Calculated properties

orthorhombic magnesium hydride in Pnma; GGA-PBE; energy relative to the rutile phase 82.26 meV atom⁻¹